At the DFT-LDA level, MnO2 (manganese dioxide) [P4_2/mnm] (on the lattice of PtO2) shows a net moment of 1.0 μB/atom.